DFT results

Calculations on F6LiPbTi [Cc] with r²SCAN+U shifted to the HSE06 gap yield a refractive index n at 9° from [100] (λ = 589 nm) of 1.61, a refractive index nb at 589 nm of 1.61 and a refractive index n for 589 nm light polarised almost normal to the a–b plane of 1.62.
With r²SCAN+rVV10, we obtain for C22H32S4 [P-1] a ΔE_hull of 104 meV per atom, a crystal binding energy relative to isolated atoms of 4.50 eV atom⁻¹ and a mass density of 1.39 g/cm^3.
Calculations on ZnV2O6 [Amm2] with r²SCAN yield a minimum vanadium–oxygen bond distance d_min of 1.57 Å and a minimum zinc–oxygen bond distance d_min of 1.92 Å.
With r²SCAN, we obtain for CuPbScSe3 [Cmcm] an average Bader volume of Pb of 24.2 Å^3, an average Bader volume of Cu of 13.5 Å^3, an average Bader volume of Sc of 10.9 Å^3 and an average Bader volume of Se of 28.8 Å^3.
Calculations on Ba3O6Ti2 [I4/mmm] with r²SCAN+U yield an absorption cross section per unit volume of a small sphere in water from 400 to 700 nm of 7.4 μm²/μm³ and an absorption cross section per unit volume of a small sphere in water from 700 to 1350 nm of 11 μm²/μm³.
Calculations on BaAg2SiTeS3 [P1] with r²SCAN+rVV10 yield a me* (DOS) of 0.68 m_0, a 300 K effective density of conduction-band states NC of 1.4e+19 cm⁻³, a splitting between the lowest and second-lowest conduction bands of 1.21 eV, a hole mass of 0.45 m_0, a mdh* of 0.48 m_0 and an effective DOS Nv (T = 300 K) of 8.3e+18 cm⁻³.
With r²SCAN+rVV10, we obtain for In3Se8TiY3 [R-3m] a heat of formation of -1.43 eV atom⁻¹.
With r²SCAN, we obtain for Heusler-type trimanganese silicide a CIE L* of 73, a CIELAB a* of -2, a b* (CIELAB color) of -7 and a CIELAB chroma C* of 7.